DFT-PBEsol predicts that Ru4CoAu4 [I4/mmm] (-1.2% biaxial strain in the (100) plane) has a calculated VBM–CBM gap of 0.0 eV.
DFT-HSE06 predicts that ZnCa₄S₅ [R3̄m, rhombohedral] (on the lattice of Ca4ZnSe5) has a calculated VBM–CBM gap of 3.1 eV.
MS-B86bl predicts that V₂CO [P6₃/mmc, hexagonal] has a calculated VBM–CBM gap of 0.0 eV.
DFT-PBEsol gives Sn₂Zn₂Sr₃ [Immm, orthorhombic] (+1.5% biaxial strain in the (001) plane) a calculated VBM–CBM gap of 0.0 eV.